Calculated properties

compound  space group  method  total magnetic moment per atom [μB/atom]
Ba4CaHgBi4  I222  PBEsol  0.00
V3Se7  C2/m  PBE  0.07